## CoNi(001) in Fd-3m, film thickness 6.9 Å
DFT-PBEsol results
nearest-neighbor distance averaged over all atoms: 2.390 Å
distance between the top and bottom atomic planes of the slab: 5.117 Å
minimum interatomic distance: 2.380 Å

## KNaBi8O12I2 in Immm
DFT-PBE results
remark: doubtful: the cell and its end members may not have kept one structure
KBi4O6I–NaBi4O6I mixing energy (P6/mmm endmembers as reference): 0.140 meV per atom

## SnGeSi in P3m1, neutral Ge-on-Si antisite (next to 3 Ge and 1 Sn), 24-atom cell
r2SCAN+D3(BJ) results
remark: doubtful
density of states N(E) averaged over approximately EF ± 0.4 eV: 0.047 states/eV per atom

## Hf3Zr3N6SO2 in Cm
MACE-MPA-0+D3(BJ) (machine-learned potential) results
bulk modulus: 189 GPa

## HfSSe, sheet
DFT-PBE results
electron affinity χ: 5.1 eV

## HfSnO4 in Pmn2_1, lead incorporated on the tin sublattice (Pb_{Sn}), substitution level 1/4
DFT (r2SCAN) results
remark: doubtful: it includes the strain energy of another functional's geometry
substitution energy: 2.8 eV

## tetragonal BaO2 in I4/mmm
hybrid DFT (HSE06) results
calculated maximum gap around the Fermi energy: 3.857 eV
calculated energy gap between occupied and unoccupied states: 3.857 eV

## PbSe in Cmcm
r2SCAN+rVV10 results
calculated direct band gap: 1.157 eV
expt.: PbSe (rocksalt, Fm-3m): smallest direct gap = 0.29 eV (300 K, direct)